Calculated properties

DFT-r2SCAN run on (110)-oriented Ta₄FeP surface in P4/mcc, Ta-terminated, with FeP beneath and, on the other side, terminated by 2 Ta, with Ta beneath finished: mean surface energy = 2.87 J/m², mean tensile surface stress averaged over directions = -0.1 N/m
DFT-HSE06 run on Cs₂Ac₂ZrSe₆ in C2/m, H interstitial defect (Hᵢ) finished: transition level above valence band (+1/-1) = 1.76 eV, transition level below conduction band (+1/-1) = 0.92 eV
r2SCAN+U run on Ba2CoSi2O7 in P-421m, (100) surface, ending in O over Ba, from the bulk band edges finished: electron affinity = 1.60 eV
DFT-HSE06 run on 2H-WS₂ in P6₃/mmc, W monovacancy paired with Nb on the W site (V_W–Nb_W) finished: binding energy (positive if they attract) (Fermi level at the valence band's top) = 0.23 eV, binding energy (positive if they attract) (Fermi level at mid-gap) = -0.21 eV, binding energy (positive if they attract) (between neutral defects) = 0.23 eV
r2SCAN with HSE06 band edges run on CuAu-ordered CuInS2 in P-4m2, interstitial Cu finished: transition level above valence band (+1/0) = 1.11 eV, transition level below conduction band (+1/0) = 0.01 eV
r2SCAN+rVV10 with HSE06 band edges run on C₁₅H₁₃F in Cc, O on the F site (O_F) finished: transition level above valence band (0/-1) = 2.50 eV, transition level below conduction band (0/-1) = 1.72 eV
DFT-r2SCAN run on ZnGe₀.₇₅Sn₀.₂₅P₂ in I4̄2d, random substitutional alloy finished: volume = 20.6 Å³ per atom
DFT-r2SCAN run on α′-Ag₃In in Pm3̄m, paired Ag-on-In and In-on-Ag antisites, charge: 0 finished: energy to exchange two nearby atoms = 0.17 eV